Compound; Symmetry; Method; Enthalpy of formation [eV atom⁻¹]
AgCl2F2; P4/mbm; r2SCAN+rVV10; -0.8